Simulation summary

BaHfSn2O6 (P4mm) was studied in HSE06, where its average electron effective mass equals 0.53 mₑ.

Sr2Ca2SbBiO (I4mm) was studied in SevenNet-0+D3(BJ) (machine-learned potential), where its G_Hill equals 19.13 GPa, its Hill Young's modulus E_H equals 49.94 GPa, its stiffness matrix element C11 equals 69.60 GPa, its stiffness matrix element C12 equals 34.94 GPa, its stiffness matrix element C13 equals 28.55 GPa and its stiffness matrix element C33 equals 62.58 GPa.